{"formula": "tetragonal Re3MoO12", "sg": "P4/mmm, #123", "xc": "PBE", "density of states within about 0.4 eV of the Fermi level [states/eV per atom]": 0.187}
{"formula": "orthorhombic ScCrH2", "sg": "Pmmm, #47", "xc": "PBEsol", "density of states within about 0.2 eV of the Fermi level [states/eV per atom]": 0.427, "mean Fermi velocity [10⁵ m/s]": 3.209, "spin polarisation near the Fermi level [%]": -13.02, "largest spin moment on one atom [μB]": 1.710}
{"formula": "monoclinic TiNbN2", "sg": "C2/m, #12", "case": "+1.5% [010] uniaxial strain, lateral dimensions fixed", "xc": "vdW-DF-cx", "density of states within about 0.2 eV of the Fermi level [states/eV per atom]": 0.413}
{"formula": "hexagonal AlBNAs", "sg": "P-6m2, #187", "case": "ε_biax = +1% in the (0001) plane", "xc": "PET-OMat-S+D3(BJ) (machine-learned potential)", "energy relative to the unstrained cell [meV/atom]": 4.893, "mean in-plane stress, positive in tension [GPa]": 4.986}
{"formula": "orthorhombic Mn2GaSi", "sg": "Pmn2_1, #31", "case": "FM", "xc": "PBE", "density of states within about 0.2 eV of the Fermi level [states/eV per atom]": 0.759, "spin polarisation near the Fermi level [%]": -26.84, "largest spin moment on one atom [μB]": 2.253}
{"formula": "cubic Tl3ScF6", "sg": "Fm-3m, #225", "xc": "PBE", "formation energy [eV per atom]": -2.62}
{"formula": "orthorhombic MgZnGe2O6", "sg": "Pmc2_1, #26", "xc": "rigid-ion Morse (force field)", "remark": "without LO-TO splitting", "highest zone-center phonon frequency [cm⁻¹]": 906}
{"formula": "ZrO2", "sg": "P42/nmc", "experiment": "Poisson's ratio = 0.31 (298 K, partially stabilised with 3 mol% Y2O3)", "xc": "PBE", "elastic constant C44 [GPa]": 11.98, "Poisson's ratio (Hill average)": 0.361}